Calculated properties

Heusler NbCo2Al [Fm-3m] (under biaxial strain of +1.6% in the (001) plane) was studied in HSE06, where its lowest optical phonon frequency at Γ (imaginary shown as negative) equals 201.9 cm^-1.
Rh3Ga2Al [P4/mmm] was studied in r2SCAN, where its lowest optical phonon frequency at Γ (imaginary shown as negative) equals 85.39 cm^-1.
MgHfSiO5 [Cc] was studied in r2SCAN, where its lowest optical phonon frequency at Γ (imaginary shown as negative) equals 91.80 cm^-1, its relative permittivity ε_r (electronic contribution, averaged over directions) equals 3.180 and its long-wavelength refractive index n_∞ averaged over polarisation directions equals 1.783.
MgCd4Se2Te3 [R3m] (at 4 GPa) was studied in PBEsol, where its lowest optical phonon frequency at Γ (imaginary shown as negative) equals 14.50 cm^-1.
Si2SeS2 [Cc] was studied in N12, where its lowest optical phonon frequency at Γ (imaginary shown as negative) equals -36.73 cm^-1, its relative permittivity ε_r (electronic contribution, averaged over directions) equals 4.983 and its long-wavelength refractive index n_∞ averaged over polarisation directions equals 2.232.
Within PBEsol, YZnSn2 intermetallic [P4/nmm] is found to have a lowest optical phonon frequency at Γ (imaginary shown as negative) of 56.74 cm^-1.
Within r²SCAN+D3(BJ)-ATM, 2H-YCuO2 [P63/mmc] (+1.6% uniaxial strain along [0001], other dimensions held) is found to have a lowest optical phonon frequency at Γ (imaginary shown as negative) of 44.05 cm^-1, a relative permittivity ε_r (electronic contribution, averaged over directions) of 4.611, a long-wavelength refractive index n_∞ averaged over polarisation directions of 2.147 and a refractive index difference n_e − n_o of -0.143.
Nb3Mo5 intermetallic [C2] was studied in PET-OMAD-S (machine-learned potential), where its lowest optical phonon frequency at Γ (imaginary shown as negative) equals 166.6 cm^-1.
ScBiSb2Se2Te4 [Pm] (under biaxial strain of +1% in the (010) plane) was studied in PET-MAD-S 1.6+D3(BJ) (machine-learned potential), where its lowest optical phonon frequency at Γ (imaginary shown as negative) equals 36.82 cm^-1.
Within r²SCAN+D3(BJ), Ga2Sb2Te5Se [Cm] (same cell size and shape as Ga2Al2Te5Se) is found to have a lowest optical phonon frequency at Γ (imaginary shown as negative) of 24.77 cm^-1.
the niobium copper germanide Nb2CuGe [P4/mmm] was studied in MACE-MPA-0 (machine-learned potential), where its lowest optical phonon frequency at Γ (imaginary shown as negative) equals 89.92 cm^-1.
NiAgIn4 intermetallic [P4/mmm] was studied in LDA, where its lowest optical phonon frequency at Γ (imaginary shown as negative) equals 79.53 cm^-1.